r2SCAN+rVV10 on rescaled rev-vdW-DF2 geometries run on Si-terminated ZrSi2(021) with one Si atom in the surface plane replaced by O, axes c < a < b, O relaxes off the site (remark: the same calculation in rev-vdW-DF2 missed its lab check on pure metals) finished: substitution energy (O taken from gaseous H2O minus H2, Si returned to solid Si) = -1.13 eV, segregation energy (from the like site 5.6 Å deep, negative if this site is favored) = -2.35 eV